At the HSE06 level, PbBiAsS5 in P-1, triclinic shows a Debye characteristic temperature from elastic data of 185.3 K.

At the PBEsol level, CaSnS2 in P4/nmm (started as Pmn21) shows a Debye characteristic temperature from elastic data of 329.2 K.

According to GFN1-xTB (tight binding), Ga3BP4 in Amm2, orthorhombic has a Debye characteristic temperature from elastic data of 414.6 K.

According to r²SCAN, Li7Cu in Cmmm, orthorhombic (lattice fixed to that of Ag7Cu) has a Debye characteristic temperature from elastic data of 274.9 K.

At the PBEsol level, LaNiGaSi in Cmcm, orthorhombic shows a Debye characteristic temperature from elastic data of 360.7 K.

At the PET-MAD-S 1.6 (machine-learned potential) level, HgCu5 in Amm2, orthorhombic shows a Debye characteristic temperature from elastic data of 228.6 K.

According to optB88-vdW, CsZnP in P-6m2, hexagonal has a Debye characteristic temperature from elastic data of 262.7 K.

According to PET-OMat-S (machine-learned potential), FeBi2PbO6 in R3, rhombohedral (ordering with R3 symmetry, 29% of pairs unlike) has a Debye characteristic temperature from elastic data of 255.4 K.

According to PET-OMat-S (machine-learned potential), Mn5Si2 in C2/m, monoclinic has a Debye characteristic temperature from elastic data of 574.0 K.

At the r²SCAN level, Ca4P2HBr in R-3m, rhombohedral shows a Debye characteristic temperature from elastic data of 324.6 K.

At the r²SCAN level, MgCd3SeTe3 in R3m, rhombohedral shows a Debye characteristic temperature from elastic data of 175.1 K.

At the r²SCAN level, V3Co4Ge2Si2 in Immm, orthorhombic shows a Debye characteristic temperature from elastic data of 530.0 K.

According to PBEsol, KSbTe2 in R3m, rhombohedral has a Debye characteristic temperature from elastic data of 177.6 K.

At the PBEsol level, SiGe in Pmma, orthorhombic shows a Debye characteristic temperature from elastic data of 448.9 K.

According to PBEsol, HfZr2Ni4Ge2Si2 in Immm, orthorhombic has a Debye characteristic temperature from elastic data of 487.4 K.

At the r²SCAN level, ZrTa2Ti3Sn3 in Amm2, orthorhombic (lattice fixed to that of Hf2ZrTi3Sn3) shows a Debye characteristic temperature from elastic data of 228.7 K.

At the EAM (force field) level, TaFeNi2 in P4/mmm, tetragonal shows a Debye characteristic temperature from elastic data of 378.4 K.

According to r²SCAN, La2NiP in Pnma, orthorhombic has a Debye characteristic temperature from elastic data of 256.3 K.

At the PBEsol level, NiAs-type AlAs in P63/mmc, hexagonal shows a Debye characteristic temperature from elastic data of 360.9 K. When AlAs (cubic, F-43m) is measured, the Debye temperature is 417 K (300 K).

At the PBEsol level, MoP2 in C2/m shows a Debye characteristic temperature from elastic data of 618.5 K.

According to vdW-DF2, Cs3Ag2I in P4/mmm, tetragonal has a Debye characteristic temperature from elastic data of 106.1 K.

According to r²SCAN, hexagonal close-packed Al has a Debye characteristic temperature from elastic data of 435.8 K. In experiments on Al (Fm-3m), the Debye temperature is 395 K (approximate value).

According to r²SCAN, CaCuO2 in Cmmm has a Debye characteristic temperature from elastic data of 467.5 K.

According to r²SCAN, CaZn2O3 in Immm, orthorhombic (lattice fixed to that of SrZn2O3) has a Debye characteristic temperature from elastic data of 411.8 K.